Computed values

Crystal	Space group	Functional	Shear modulus [GPa]	Modulus of elasticity in tension [GPa]
ZrNbAs	Pnma	r2SCAN meta-GGA	93	234
NiCa<sub>4</sub>O<sub>3</sub>	P4mm, tetragonal	DFT-LDA	58	147
TlBaYSi3O9	P-1	r2SCAN meta-GGA	42	108
Ru<sub>4</sub>Sc<sub>3</sub>Th	R-3m, rhombohedral	r2SCAN meta-GGA	65	171
Ni<sub>4</sub>Se<sub>2</sub>O<sub>6</sub>ClF<sub>3</sub>	Pc, monoclinic	r2SCAN meta-GGA	46	116
Al<sub>14</sub>Zn<sub>3</sub>Ta<sub>2</sub>Si	R-3m, rhombohedral	r2SCAN meta-GGA	31	84
PtLi<sub>2</sub>H<sub>3</sub>	Immm, orthorhombic	r2SCAN meta-GGA	34	84
MgBe4Se5	I-4	r²SCAN+rVV10	43	107